First-principles data

r2SCAN+rVV10 shifted to the HSE06 gap predicts that C₉H₉N₃O₂ (P1̄, #2) has a static index of refraction (electronic only) of 1.93, an optical permittivity ε_opt of 3.73, an index of refraction n for 589 nm light of 2.12, a Δn(λ → ∞) of 0.693, a double refraction for 589 nm light of 1.001 and an absorption threshold for vertical transitions at α = 1 μm⁻¹ of 2.35 eV.
r²SCAN predicts that CuMnScSe₃ (P2₁/m, #11) has an E above hull of 81 meV/atom, a cohesive energy of the solid of 4.22 eV per atom and a D_calc of 5.50 g/cm³.